First-principles data

HfO2 (hafnium oxide) (No. 14), baddeleyite, a < b < c, β = 100°, uniaxial tensile stress along [010]
functional: DFT-PBEsol
true stress at 1% tensile strain: 2.79 GPa
true stress at 2.5% tensile strain: 7.14 GPa
true stress at 5% tensile strain: 14.5 GPa
true stress at 7.5% tensile strain: 21.3 GPa
true stress at 8.8% tensile strain: 24.2 GPa
true stress at 10% tensile strain: 26.6 GPa

Ti (titanium) (No. 194), tensile loading in the [0001] direction, uniaxial stress state
functional: DFT-r2SCAN
remark: in r2SCAN the structure is unstable, or nearly so, even before it's strained; sensitive to the electronic smearing
true stress at 1% tensile strain: 1.55 GPa
true stress at 2.5% tensile strain: 3.85 GPa
true stress at 5% tensile strain: 7.70 GPa
true stress at 7.5% tensile strain: 11.4 GPa
true stress at 10% tensile strain: 14.2 GPa
true stress at 12.5% tensile strain: 16.1 GPa

TiN (titanium nitride) (No. 225), tensile loading in the [221] direction, uniaxial stress state
functional: DFT-r2SCAN
remark: past the first instability in r2SCAN
true stress at 30% tensile strain: 60.0 GPa
true stress at 32.5% tensile strain: 59.5 GPa
true stress at 35% tensile strain: 59.3 GPa
true stress at 37.5% tensile strain: 58.6 GPa

Si (Fd-3m), ordered alloy with Ti on 1 of 16 Si sites, neutral Si15Ti cell of symmetry F-43m, in tension along [111], other stresses relaxed
functional: DFT-PBEsol
true stress at 1% tensile strain: 1.18 GPa
true stress at 2.5% tensile strain: 2.98 GPa
true stress at 5% tensile strain: 5.98 GPa
true stress at 7.5% tensile strain: 8.84 GPa
true stress at 10% tensile strain: 11.5 GPa
true stress at 12.5% tensile strain: 13.8 GPa

RuAl (ruthenium aluminide) (No. 221), constant hydrostatic P = 4 GPa, tension ∥ [100], other σij relaxed, σ and ε referenced to the state under P alone
functional: RPBE
true stress at 15% tensile strain: 22.7 GPa
true stress at 16.2% tensile strain: 22.5 GPa
true stress at 17.5% tensile strain: 21.5 GPa

LiNbO3 (lithium niobate) (No. 161), structure type LiNbO3, uniaxial strain ⊥ (11-20), laterally clamped
functional: RPBE
true stress at 1.2% tensile strain: 1.81 GPa
true stress at 3% tensile strain: 4.04 GPa
true stress at 4.5% tensile strain: 5.17 GPa
true stress at 5.2% tensile strain: 5.38 GPa
true stress at 6% tensile strain: 5.30 GPa
true stress at 9% tensile strain: 4.95 GPa

AlN (aluminum nitride) (No. 186), ordered alloy formed by replacing 1 out of every 8 Al atoms with B, hexagonal wurtzite, P3m1-symmetric Al7BN8 cell with no net charge, stretched along [0001], free of lateral and shear stress
functional: DFT-r2SCAN
true stress at 1% tensile strain: 3.67 GPa
true stress at 2.5% tensile strain: 9.35 GPa
true stress at 5% tensile strain: 18.6 GPa
true stress at 6.2% tensile strain: 22.7 GPa
true stress at 7.5% tensile strain: 26.4 GPa
true stress at 8.1% tensile strain: 27.7 GPa

LiTaO3 (lithium tantalate) (No. 161), LiNbO3 structure, under uniaxial tensile stress along [2-1-13]
functional: RPBE
true stress at 1% tensile strain: 1.84 GPa
true stress at 2.5% tensile strain: 4.21 GPa
true stress at 3.8% tensile strain: 5.75 GPa
true stress at 4.4% tensile strain: 6.34 GPa
true stress at 5% tensile strain: 6.74 GPa
true stress at 6.2% tensile strain: 7.12 GPa

InP (F-43m), under a constant hydrostatic pressure of 8 GPa, in tension along [111], other stresses relaxed, stress and strain counted from the hydrostatic state
functional: RPBE
true stress at 1% tensile strain: 1.10 GPa
true stress at 2.5% tensile strain: 2.79 GPa
true stress at 5% tensile strain: 5.60 GPa
true stress at 7.5% tensile strain: 8.47 GPa
true stress at 10% tensile strain: 11.2 GPa
true stress at 12.5% tensile strain: 13.6 GPa

GaAs (gallium arsenide) (No. 216), tensile loading in the [211] direction, uniaxial stress state
functional: DFT-r2SCAN
true stress at 15% tensile strain: 13.0 GPa
true stress at 17.5% tensile strain: 13.4 GPa
true stress at 20% tensile strain: 13.2 GPa
true stress at 22.5% tensile strain: 11.5 GPa

SiO2 (silica) (No. 152), α-quartz structure, uniaxial tension along [10-1-1], all other stress components relaxed
functional: RPBE
remark: the structure may change to another form before the highest stress; the indices depend on the axes' setting, which may be turned 180° about c from the usual one
true stress at 12.5% tensile strain: 19.7 GPa
true stress at 15% tensile strain: 24.5 GPa
true stress at 17.5% tensile strain: 29.2 GPa
true stress at 20% tensile strain: 33.6 GPa
true stress at 22.5% tensile strain: 37.4 GPa
true stress at 25% tensile strain: 40.5 GPa

Ge (germanium) (No. 227), ordered alloy formed by replacing 1 out of every 16 Ge atoms with Pb, charge-neutral Ge15Pb cell with F-43m symmetry, under [111] uniaxial tensile stress, remaining stresses zero
functional: DFT-r2SCAN
true stress at 1% tensile strain: 1.31 GPa
true stress at 2.5% tensile strain: 3.15 GPa
true stress at 5% tensile strain: 5.88 GPa
true stress at 7.5% tensile strain: 8.29 GPa
true stress at 10% tensile strain: 10.3 GPa
true stress at 12.5% tensile strain: 11.6 GPa

W (tungsten) (No. 229), tensile loading in the [221] direction, uniaxial stress state
functional: DFT-PBEsol
true stress at 15% tensile strain: 34.7 GPa
true stress at 17.5% tensile strain: 37.9 GPa
true stress at 20% tensile strain: 40.3 GPa
true stress at 22.5% tensile strain: 42.1 GPa
true stress at 25% tensile strain: 43.0 GPa
true stress at 27.5% tensile strain: 42.8 GPa

Mo (molybdenum) (No. 229), tensile loading in the [210] direction, uniaxial stress state
functional: DFT-r2SCAN
true stress at 1% tensile strain: 3.22 GPa
true stress at 2.5% tensile strain: 7.96 GPa
true stress at 5% tensile strain: 15.1 GPa
true stress at 7.5% tensile strain: 21.0 GPa
true stress at 10% tensile strain: 25.2 GPa
true stress at 12.5% tensile strain: 27.1 GPa

Cu (copper) (No. 225), tensile loading in the [221] direction, uniaxial stress state
functional: RPBE
true stress at 1% tensile strain: 1.40 GPa
true stress at 2.5% tensile strain: 3.22 GPa
true stress at 5% tensile strain: 5.18 GPa
true stress at 6.2% tensile strain: 5.52 GPa
true stress at 6.9% tensile strain: 5.56 GPa
true stress at 7.5% tensile strain: 5.52 GPa

TaN (tantalum nitride) (No. 225), tensile loading in the [111] direction, uniaxial stress state
functional: DFT-r2SCAN
remark: in r2SCAN the structure is unstable, or nearly so, even before it's strained
true stress at 45% tensile strain: 102.6 GPa
true stress at 47.5% tensile strain: 104.4 GPa
true stress at 50% tensile strain: 105.3 GPa
true stress at 52.5% tensile strain: 105.3 GPa
true stress at 55% tensile strain: 104.6 GPa
true stress at 57.5% tensile strain: 103.4 GPa

Ta (tantalum) (No. 229), uniaxial tension along [111] superimposed on a constant hydrostatic tensile stress of 2 GPa, other stress components relaxed, stress and strain relative to the hydrostatic state
functional: DFT-r2SCAN
remark: the structure may change to another form before the highest stress
true stress at 9.4% tensile strain: 11.9 GPa
true stress at 10% tensile strain: 11.8 GPa
true stress at 12.5% tensile strain: 13.4 GPa
true stress at 15% tensile strain: 15.9 GPa
true stress at 17.5% tensile strain: 18.4 GPa

MoS2 (molybdenum disulfide) (No. 194), 2H, uniaxial tensile stress along [2-1-10]
functional: optB88-vdW
remark: the structure may change to another form before the highest stress
true stress at 25% tensile strain: 16.2 GPa

Nb (niobium) (No. 229), tensile loading in the [110] direction, uniaxial stress state
functional: DFT-PBEsol
remark: past the first instability in r2SCAN
true stress at 45% tensile strain: 29.5 GPa
true stress at 47.5% tensile strain: 29.0 GPa

NiAl (nickel monoaluminide) (No. 221), tensile loading in the [100] direction, uniaxial stress state
functional: DFT-r2SCAN
true stress at 15% tensile strain: 9.25 GPa
true stress at 17.5% tensile strain: 10.5 GPa
true stress at 20% tensile strain: 11.6 GPa
true stress at 22.5% tensile strain: 12.8 GPa
true stress at 25% tensile strain: 14.6 GPa
true stress at 27.5% tensile strain: 17.0 GPa

Al (aluminum) (No. 225), uniaxial tension along [111] superimposed on a constant hydrostatic tensile stress of 2 GPa, other stress components relaxed, stress and strain relative to the hydrostatic state
functional: DFT-r2SCAN
remark: past the first instability in r2SCAN
true stress at 17.5% tensile strain: 10.2 GPa
true stress at 20% tensile strain: 10.4 GPa
true stress at 22.5% tensile strain: 10.5 GPa
true stress at 25% tensile strain: 10.4 GPa
true stress at 27.5% tensile strain: 10.1 GPa

BN (F-43m), in tension along [100], other stresses relaxed
functional: DFT-r2SCAN
remark: past the first instability in r2SCAN
true stress at 27.5% tensile strain: 164.0 GPa
true stress at 30% tensile strain: 171.6 GPa
true stress at 32.5% tensile strain: 177.8 GPa
true stress at 35% tensile strain: 182.7 GPa
true stress at 37.5% tensile strain: 186.3 GPa
true stress at 40% tensile strain: 188.6 GPa

Ir (iridium) (No. 225), tensile loading in the [111] direction, uniaxial stress state
functional: DFT-PBEsol
true stress at 1% tensile strain: 6.60 GPa
true stress at 2.5% tensile strain: 15.6 GPa
true stress at 5% tensile strain: 28.3 GPa
true stress at 7.5% tensile strain: 38.3 GPa

AlAs (aluminum arsenide) (No. 216), tensile loading in the [100] direction, uniaxial stress state
functional: DFT-r2SCAN
true stress at 1% tensile strain: 0.83 GPa
true stress at 2.5% tensile strain: 2.13 GPa
true stress at 5% tensile strain: 4.44 GPa
true stress at 7.5% tensile strain: 6.92 GPa
true stress at 10% tensile strain: 9.42 GPa
true stress at 12.5% tensile strain: 12.0 GPa